| formula | space group | method | refractive index at 589 nm (across c) | refractive index at 589 nm (along c) |
|---|---|---|---|---|
| tetragonal NaAgGa2S4 | I-4 | r2SCAN shifted to the HSE06 gap | 2.38 | 2.31 |